DFT results

Task: estimate the LAK on r2SCAN geometries result for an H atom (of a hydroxyl; nearest O at 1.006 and 1.50 Å; its O has Ga at 1.85 Å (which has 4 O), Ga at 2.01 Å (6 O)) at interstitial H (charge -1; as a hydroxyl; nearest metals Ga at 2.2 Å, Ga at 2.5 Å, Ga at 2.7 Å, Zn at 2.8 Å and In at 3.0 Å) in InGaZnO₄ in the amorphous state (remark: such values missed their lab check, which had only other elements; a learned potential made the glass; metals trap two of the electrons, and in HSE06 such forms are almost never as stable as charge +1; includes a lasting rearrangement of the glass).
Answer: ²H C_Q 0.172 MHz and quadrupolar asymmetry 0.10